formula & space group & system & theory & share of the density of states projected onto magnetic ions at the poorer gap edge in dynamical mean-field theory (0 if there is no gap or a wide band sets it) [%] \\
\hline
Co2Fe2O11Sr5 & I4/mmm & double counting: following, kelvin: 600 & PBEsol+DMFT at 600 K & 58 \\